DFT results

With r²SCAN, we obtain for Al4Pt2Co (space group No. 166) (-1.2% biaxial strain in the (0001) plane) a strain along the (0001) plane normal of 0.949 %.
Calculations on Zn2Cd3Se2Te3 (space group No. 160) (-0.75% biaxial strain in the (0001) plane) with HSE06 yield a strain along the (0001) plane normal of 0.536 %.
Calculations on SnSeTe (space group P-3m1) (-1.5% biaxial strain in the (0001) plane) with rVV10 yield a strain along the (0001) plane normal of 2.513 %.
With r²SCAN, we obtain for ε-TaN (space group No. 189) (+1.6% biaxial strain in the (0001) plane) a strain along the (0001) plane normal of -0.686 %.
With r²SCAN, we obtain for Al2B5N6P (space group No. 160) (+3% biaxial strain in the (0001) plane) a strain along the (0001) plane normal of -0.782 %.
With r²SCAN, we obtain for Mo2P3 (space group P-6m2) (+2.25% biaxial strain in the (0001) plane) a strain along the (0001) plane normal of -1.200 %.
With r²SCAN, we obtain for Mg2RuGa3 (space group R-3m) (-3% biaxial strain in the (0001) plane) a strain along the (0001) plane normal of 1.664 %.
Calculations on ZrCaN2 (space group No. 166) (+1% biaxial strain in the (0001) plane) with r²SCAN yield a strain along the (0001) plane normal of -0.414 %.